Calculated properties

Formula, Symmetry, Case, Theory, Result
MoSnS2Te2, "P-6m2, hexagonal", at 1.5 GPa, rev-vdW-DF2, cell length a 3.561 angstrom; c lattice constant 12.47 angstrom; ρ_calc 6.475 g/cm^3; average nearest-neighbor distance ⟨d_NN⟩ 2.678 angstrom; minimum first-shell distance around Mo 2.730 angstrom; maximum distance from Mo to its first-shell neighbors 2.730 angstrom
TiMo, "Cmmm, orthorhombic", -, PBEsol, cell length a 3.133 angstrom; lattice parameter b 4.625 angstrom; c lattice constant 4.246 angstrom; ρ_calc 7.763 g/cm^3; average nearest-neighbor distance ⟨d_NN⟩ 2.639 angstrom; minimum first-shell distance around Ti 2.639 angstrom